We ran RPBE//rev-vdW-DF2 on SiH₂ adsorbed on a silicon-terminated Mo₃Si(110) slab precovered with 5.9 oxygen atoms per nm² (1.35 nm² cell) (remark: the same calculation in rev-vdW-DF2 missed its lab check on clean surfaces; the layer rearranges into a higher form than its reference, and a lower one may exist) and found that its formation energy (against SiH4(g) and H2(g)) is -0.40 eV and its change in adsorption energy from the clean surface (positive if weaker) is 0.20 eV.
When CHCC on Al-terminated ZrAl₃(110) with the ZrAl₃-type (D0₂₃) structure is calculated with RPBE//rev-vdW-DF2 (remark: the same calculation in rev-vdW-DF2 missed its lab check), the formation energy (against CH4(g) and H2(g)) is 5.06 eV.
We ran r²SCAN on Hf_Si near the o-Hf₀.₅Zr₀.₅O₂(100)/a-SiO₂ interface (1.0 Å into the amorphous SiO2 from interface 2, at a site bonded to 5 O, Fermi level at the VBM of orthorhombic Hf0.5Zr0.5O2, against hcp Hf and Si) (remark: one site in one model; not checked against measurements) and found that its formation energy (charge +2) is -3.76 eV, its formation energy (charge +1) is -2.57 eV and its formation energy (charge 0) is -2.00 eV.
When the fluorine-on-oxygen substitutional defect in amorphous indium-gallium-zinc oxide (In:Ga:Zn molar ratio of 2:3:1) (at an O site originally bonded to Ga at 1.91 Å, Zn at 1.95 Å, Zn at 1.98 Å, In at 2.20 Å, Fermi level at the conduction band minimum, against ½F2 and ½O2) is calculated with HSE06 (relaxed in HSE06) (remark: a learned potential made the glass; not checked against measurements; one site in one model; a lower form of another sort isn't counted), the formation energy (charge +1) is -0.35 eV.
We ran r2SCAN+rVV10//rev-vdW-DF2 on CH₂C(C)CH on η2-CuAl(001) with mixed Al/Cu termination (cell axes ordered b < c < a) (remark: the same calculation in rev-vdW-DF2 missed its lab check) and found that its formation energy (against CH4(g) and H2(g)) is 6.37 eV.
We ran r2SCAN+rVV10//rev-vdW-DF2 on SiH₃SiH₂SiH₂ adsorbed on a silicon-terminated NbSi₂(101̄2) slab precovered with 5.2 iodine atoms per nm² (1.53 nm² cell) (remark: the same calculation in rev-vdW-DF2 missed its lab check on clean surfaces; the layer rearranges into a higher form than its reference, and a lower one may exist) and found that its formation energy (against SiH4(g) and H2(g)) is -0.73 eV.
When CH₃C(CH)N(ads) on the mixed Ni–Si termination of NiSi(010) (unit cell edges b < a < c) is calculated with optB88-vdW//rev-vdW-DF2 (remark: the same calculation in rev-vdW-DF2 missed its lab check), the formation energy (against CH4(g), NH3(g) and H2(g)) is 2.39 eV.
We ran HISS on an In vacancy near the interface of Al2O3 on cation-terminated In0.5Ga0.5As(001) (9.3 Å into the In0.5Ga0.5As from interface 2, the lower cation-terminated (001) face of In0.5Ga0.5As against Al2O3, at a site bonded to 4 As, Fermi level at the VBM of In0.5Ga0.5As, against tetragonal In) (remark: one site in one model; the defect moves or rebonds away from this site; not converged with the cell's size; a hybrid's energy for a metal is a doubtful reference; not checked against measurements) and found that its formation energy (charge 0) is 4.38 eV.
When Pt(PF₃)₂ on the Si-terminated PtSi(011) surface (axes b < a < c) with a precoverage of 10.1 Si per nm² (1.58 nm² cell) is calculated with RPBE//rev-vdW-DF2 (remark: the same calculation in rev-vdW-DF2 missed its lab check on clean surfaces), the formation energy (against Pt(s), HF(g), PH3(g) and H2(g)) is -4.05 eV and the change in adsorption energy from the clean surface (positive if weaker) is -0.25 eV.
We ran HSE06 on hydrogen interstitial near the heterointerface of an amorphous Al₂O₃ film on amorphous SiO₂ (4.7 Å into the amorphous SiO2 from interface 1, bonded to 1 O at charge +1, bonded to 1 Si at charge -1, Fermi level at the VBM of amorphous Al2O3, against H2 molecules) (remark: one site in one model; includes a wider rearrangement of the stack; not checked against measurements) and found that its formation energy (charge +1) is -3.00 eV.
When V_O defect in the interface region of a-La₂O₃ on a-HfO₂ (1.5 Å into the amorphous La2O3 from interface 2, at a site bonded to 1 Hf + 2 La, Fermi level at the VBM of amorphous La2O3, against O2 molecules) is calculated with HSE06 (remark: one site in one model; not checked against measurements), the formation energy (charge +1) is 2.66 eV and the formation energy (charge 0) is 6.65 eV.
When Ni(CH2CHCH2)Cp adsorbed on Si-terminated NiSi2(111) precovered with 5.2 CH2CHCH2 per nm² (1.15 nm² cell) is calculated with RPBE//rev-vdW-DF2 (remark: the same calculation in rev-vdW-DF2 missed its lab check on clean surfaces; the search may have missed a lower arrangement of the layer), the formation energy (against Ni(CH2CHCH2)Cp(g)) is 0.45 eV.